Formula  Symmetry  System  Method  Remark  Result
rhombohedral BiCd2Cl  #160  -  PW91  -  density of states within about 0.2 eV of the Fermi level 0.216 states/eV per atom
Zr3VC4  Pm-3m  +1% biaxial strain in the (110) plane  DFT (PBEsol)  -  density of states within about 0.2 eV of the Fermi level 0.346 states/eV per atom; energy relative to the unstrained cell 3.706 meV/atom; mean in-plane stress, positive in tension 5.130 GPa
tetragonal In3Ca2As3  #99  -0.5% uniaxial deformation along [110]  DFT (LDA)  -  density of states within about 0.2 eV of the Fermi level 0.281 states/eV per atom
trigonal VRuCN  #156  -  PBE+SOC  -  density of states within about 0.2 eV of the Fermi level 0.527 states/eV per atom
monoclinic Al2NiPt  #4  ε_biax = -0.8% in the (010) plane  DFT (PBEsol)  doubtful  density of states within about 0.2 eV of the Fermi level 0.220 states/eV per atom
triclinic Sn5Si3  #1  -  DFT (PBEsol)  -  density of states within about 0.2 eV of the Fermi level 0.286 states/eV per atom
cubic AlPbAuLi  #216  -  WC  -  density of states within about 0.2 eV of the Fermi level 0.420 states/eV per atom; mean Fermi velocity 9.086 10⁵ m/s
W4MoN5  P-6m2  +1% uniaxial strain along [0001], other dimensions held  SCAN  -  density of states within about 0.2 eV of the Fermi level 0.515 states/eV per atom
rhombohedral HfSi4CGe4  #160  at p = 7.5 GPa  rev-vdW-DF2  -  density of states within about 0.2 eV of the Fermi level 0.490 states/eV per atom
hexagonal PbGaTi6  #187  at p = 4 GPa  DFT (PBEsol)  doubtful  density of states within about 0.2 eV of the Fermi level 0.833 states/eV per atom
Zr5C2N3  R-3m  -3% biaxial strain in the (0001) plane  DFT (r2SCAN)  -  density of states within about 0.2 eV of the Fermi level 0.241 states/eV per atom; energy relative to the unstrained cell 39.05 meV/atom; mean in-plane stress, positive in tension -17.06 GPa
FeCo  Pm-3m  on the lattice of TiCo  PBE+SOC  doubtful  density of states within about 0.2 eV of the Fermi level 0.579 states/eV per atom; mean Fermi velocity 3.773 10⁵ m/s